With DFT-PBEsol, we obtain for SnLa2CaO6 (R-3) (3 GPa) an atomic volume of 14.0 Å3/atom.
Calculations on Ni2In-type Fe2Ge with DFT-PBEsol yield an atomic volume of 11.6 Å3/atom.